- Pb2SnTiO6 (space group P4mm): mBJ computed band gap 2.31 eV
- Mg3ZnF8 (space group C2/m): LAK computed band gap 6.49 eV
- GeSi3 (space group P-4m2), +3.6% biaxial strain in the (100) plane: WC (remark: doubtful: so small a gap may close between the k-points) computed band gap 0.02 eV
- GaAlN2 (space group P3m1), +2.4% biaxial strain in the (0001) plane, other dimensions held: DFT (LDA) computed band gap 2.78 eV
- GeSiO4 (space group I41md): MS2 computed band gap 2.98 eV
- LaLuO2S (space group P3m1), -0.75% (0001) biaxial strain: PBE0@PBE computed band gap 4.75 eV
- CaSrPt2O6 (space group P-6m2): HSE06@PBE computed band gap 3.19 eV
- Co2PBi (space group P-6m2): DFT-PBEsol computed band gap 0.00 eV
- InSb3Se2Te4 (space group Cm), at the lattice parameters of BiSb3Se2Te4: DFT-PBEsol computed band gap 0.00 eV
- TiNb2N3 (space group P-3m1), at the lattice parameters of ZrNb2N3: optB88-vdW computed band gap 0.00 eV
- Pb4Sn3Te7 (space group C2/m): MS2 computed band gap 0.34 eV
- SnBi2Te4, ultrathin sheet: DFT-PBE computed band gap 0.67 eV
- ZrPtGe (space group P42/mmc): vdW-DF computed band gap 0.00 eV
- YPaO4 (space group I41/amd), +4.5% biaxial strain in the (001) plane: hybrid DFT (HSE06) computed band gap 4.07 eV
- PbTi2GeO6 (space group P4mm): DFT (r2SCAN) computed band gap 1.63 eV
- cadmium iodide, ultrathin sheet: PBE0@PBE computed band gap 4.12 eV
- cubic Laves phase CaRh2, pressurized to 7.5 GPa: WC computed band gap 0.00 eV; vs experimental value: CaRh2 (C15, Fd-3m) at ambient pressure: band gap = 0 eV (a metal, no gap)
- InGaAl2O6 (space group Cm): DFT-PBEsol computed band gap 2.47 eV
- Au2ZnSnTe4 (space group I-42m), shear strain of +3.38% between the [110] and [001] directions: DFT-PBEsol computed band gap 0.00 eV
- MnP-type platinum monogermanide (space group Pnma), +1.6% (001) biaxial strain: r2SCAN+rVV10 computed band gap 0.00 eV; vs experimental value: unstrained PtGe (B31, Pnma): band gap = 0 eV (a metal, no gap)
- SnGe2Te3 (space group P-3m1): HSEsol computed band gap 0.26 eV
- In2Ga2AlN5 (space group Imm2): DFT (LDA) computed band gap 0.93 eV
- TaNbW2Al12 (space group Pmmm): BLYP computed band gap 0.00 eV
- Co4GeSi (space group P-6m2), at 2.5 GPa: DFT-PBEsol computed band gap 0.00 eV